DFT results

PBE0-D4//rev-vdW-DF2 gives solid Hf(C9H19O4Si2)2(OSiMe3)2 (C9H19O4Si2 has SMILES C[Si](C)(C)OC(=O)C=C([O-])O[Si](C)(C)C) (molecular crystal, space group C2/c, 2 formula units per primitive cell, hypothetical packing copied from the Zr analogue) (remark: the same calculation in rev-vdW-DF2 missed its lab check on differences between like compounds) an E_sub (no ZPE or thermal corrections) of 152.3 kJ mol⁻¹, an enthalpy of sublimation at 298 K of 147.8 kJ mol⁻¹ and a D4 contribution to ΔE_sub (static) of 181.7 kJ mol⁻¹.

r2SCAN-D4//rev-vdW-DF2 predicts that solid Cr(tmeda)(BH4)2 (molecular crystal, space group C2/c, 2 formula units per primitive cell) (remark: the same calculation in rev-vdW-DF2 missed its lab check on differences between like compounds) has an E_sub (no ZPE or thermal corrections) of 149.3 kJ mol⁻¹, an enthalpy of sublimation at 298 K of 142.7 kJ mol⁻¹ and a D4 contribution to ΔE_sub (static) of 54.5 kJ mol⁻¹.

r2SCAN-D4//rev-vdW-DF2 predicts that solid W(C9H14N2)(CO)5 (C9H14N2 has SMILES C=CCN1[C-]=[N+](CC=C)CC1) (molecular crystal, space group P21/c, 4 formula units per primitive cell) (remark: the same calculation in rev-vdW-DF2 missed its lab check on differences between like compounds) has an E_sub (no ZPE or thermal corrections) of 124.5 kJ mol⁻¹, an enthalpy of sublimation at 298 K of 119.2 kJ mol⁻¹ and a D4 contribution to ΔE_sub (static) of 73.8 kJ mol⁻¹.

r2SCAN+rVV10//rev-vdW-DF2 gives the sublimation Ag3(C5ClF6N2)3(s) → Ag3(C5ClF6N2)3(g) (C5ClF6N2 has SMILES FC(F)(F)c1n[n-]c(C(F)(F)F)c1Cl) (molecular crystal, space group Pbca, 8 formula units per primitive cell, an ordered model of a disordered crystal) (remark: the same calculation in rev-vdW-DF2 missed its lab check on differences between like compounds) an E_sub (no ZPE or thermal corrections) of 236.1 kJ mol⁻¹ and a sublimation enthalpy at 298 K, estimated as the static lattice energy magnitude minus 2RT of 231.1 kJ mol⁻¹.

rev-vdW-DF2 gives the sublimation Ga2(C6H15OSi)4H2(s) → Ga2(C6H15OSi)4H2(g) (C6H15OSi has SMILES CC(C)(C)[Si](C)(C)[O-]) (molecular crystal, space group Pbcn, 4 formula units per primitive cell, hypothetical packing copied from the Al analogue) (remark: this method missed its lab check on differences between like compounds; this functional's sublimation energies depend on the pseudopotentials) an E_sub (no ZPE or thermal corrections) of 158.8 kJ mol⁻¹, a sublimation enthalpy at 298 K, estimated as the static lattice energy magnitude minus 2RT of 153.9 kJ mol⁻¹, a crystal dissociation energy into unrelaxed monomers of 170.1 kJ mol⁻¹ and a molecular relaxation energy (gas-phase minimum minus isolated molecule at its crystal geometry) of -11.2 kJ mol⁻¹.

PBE0-D4//rev-vdW-DF2 predicts that solid Ti(hmds)2(NMe2)Cl (molecular crystal, space group P21/c, 8 formula units per primitive cell, hypothetical packing copied from the Zr analogue) (remark: the same calculation in rev-vdW-DF2 missed its lab check on differences between like compounds) has an E_sub (no ZPE or thermal corrections) of 110.4 kJ mol⁻¹, a sublimation enthalpy at 298 K, estimated as the static lattice energy magnitude minus 2RT of 105.5 kJ mol⁻¹ and a D4 contribution to ΔE_sub (static) of 130.1 kJ mol⁻¹.

PBE0-D4//rev-vdW-DF2 predicts that solid In(C13H25N2)(Me)2 (C13H25N2 has SMILES CC(=CC(C)=NC(C)(C)C)[N-]C(C)(C)C) (molecular crystal, space group Fdd2, 2 formula units per primitive cell, hypothetical packing copied from the Al analogue) (remark: the same calculation in rev-vdW-DF2 missed its lab check on differences between like compounds; the real compound may be bridged, and far less volatile) has an E_sub (no ZPE or thermal corrections) of 98.3 kJ mol⁻¹, a sublimation enthalpy at 298 K, estimated as the static lattice energy magnitude minus 2RT of 93.4 kJ mol⁻¹ and a D4 contribution to ΔE_sub (static) of 106.8 kJ mol⁻¹.

r2SCAN+rVV10//rev-vdW-DF2 gives the sublimation 1/2 Sr2(C9H19N4)4(s) → SrC18H38N8(g) (C9H19N4 has SMILES CC(=CC(C)=NN(C)C)[N-]N(C)C) (molecular crystal, space group P21/c, 2 formula units per primitive cell) (remark: the same calculation in rev-vdW-DF2 missed its lab check on differences between like compounds) an E_sub (no ZPE or thermal corrections) of 176.7 kJ mol⁻¹ and a sublimation enthalpy at 298 K, estimated as the static lattice energy magnitude minus 2RT of 171.7 kJ mol⁻¹.

rev-vdW-DF2 gives solid Al(C5Me5)2H (molecular crystal, space group Pbca, 8 formula units per primitive cell) (remark: this method missed its lab check on differences between like compounds; this functional's sublimation energies depend on the pseudopotentials) an E_sub (no ZPE or thermal corrections) of 115.8 kJ mol⁻¹, a sublimation enthalpy at 298 K, estimated as the static lattice energy magnitude minus 2RT of 110.8 kJ mol⁻¹, a crystal dissociation energy into unrelaxed monomers of 122.1 kJ mol⁻¹ and a molecular relaxation energy (gas-phase minimum minus isolated molecule at its crystal geometry) of -6.3 kJ mol⁻¹.

r2SCAN+rVV10//rev-vdW-DF2 predicts that solid Bi(C3H5O)3 (C3H5O has SMILES C=CC[O-]) (molecules joined by long bonds, space group P-1, 8 formula units per primitive cell, an ordered model of a disordered crystal) (remark: the same calculation in rev-vdW-DF2 missed its lab check on differences between like compounds) has an E_sub (no ZPE or thermal corrections) of 176.4 kJ mol⁻¹ and a sublimation enthalpy at 298 K, estimated as the static lattice energy magnitude minus 2RT of 171.5 kJ mol⁻¹.

PBE0-D4//rev-vdW-DF2 gives the sublimation 1/2 Ga2(C12H26N2O2)2(Me)2(s) → GaC13H29N2O2(g) (C12H26N2O2 has SMILES CN(C)CCN(CC(C)(C)[O-])CC(C)(C)[O-]) (molecular crystal, space group P21/c, 2 formula units per primitive cell, hypothetical packing copied from the Al analogue) (remark: the same calculation in rev-vdW-DF2 missed its lab check on differences between like compounds) an E_sub (no ZPE or thermal corrections) of 139.7 kJ mol⁻¹ and a sublimation enthalpy at 298 K, estimated as the static lattice energy magnitude minus 2RT of 134.7 kJ mol⁻¹.

r2SCAN+rVV10//rev-vdW-DF2 predicts that the molecular solid W(C5H4C(CH3)3)2Cl2 (molecular crystal, space group P21, hypothetical packing copied from the Mo analogue) (remark: the same calculation in rev-vdW-DF2 missed its lab check on differences between like compounds) has an E_sub (no ZPE or thermal corrections) of 151.4 kJ mol⁻¹ and an enthalpy of sublimation at 298 K of 146.2 kJ mol⁻¹.

rev-vdW-DF2 predicts that the sublimation Zn4(C4H10NO)4(Me)4(s) → Zn4(C4H10NO)4(Me)4(g) (C4H10NO has SMILES CCN([O-])CC) (molecular crystal, space group P21/c, 4 formula units per primitive cell) (remark: this method missed its lab check on differences between like compounds; this functional's sublimation energies depend on the pseudopotentials) has an E_sub (no ZPE or thermal corrections) of 162.6 kJ mol⁻¹, a sublimation enthalpy at 298 K, estimated as the static lattice energy magnitude minus 2RT of 157.6 kJ mol⁻¹, a crystal dissociation energy into unrelaxed monomers of 171.0 kJ mol⁻¹ and a molecular relaxation energy (gas-phase minimum minus isolated molecule at its crystal geometry) of -8.4 kJ mol⁻¹.

PBE0-D4//rev-vdW-DF2 predicts that solid Fe(C5H4Cl)(C5H5) (C5H4Cl has SMILES Clc1cc[cH-]c1) (molecular crystal, space group P21/c, 8 formula units per primitive cell, an ordered model of a disordered crystal) (remark: the same calculation in rev-vdW-DF2 missed its lab check on differences between like compounds) has an E_sub (no ZPE or thermal corrections) of 77.8 kJ mol⁻¹, a sublimation enthalpy at 298 K, estimated as the static lattice energy magnitude minus 2RT of 72.8 kJ mol⁻¹ and a D4 contribution to ΔE_sub (static) of 83.2 kJ mol⁻¹.

rev-vdW-DF2 gives the sublimation Hg2(S2CNEt2)4(s) → Hg2(S2CNEt2)4(g) (molecular crystal, space group P21/c, 2 formula units per primitive cell) (remark: this method missed its lab check on differences between like compounds; this functional's sublimation energies depend on the pseudopotentials) an E_sub (no ZPE or thermal corrections) of 259.9 kJ mol⁻¹, a sublimation enthalpy at 298 K, estimated as the static lattice energy magnitude minus 2RT of 254.9 kJ mol⁻¹, a crystal dissociation energy into unrelaxed monomers of 272.6 kJ mol⁻¹ and a molecular relaxation energy (gas-phase minimum minus isolated molecule at its crystal geometry) of -12.8 kJ mol⁻¹.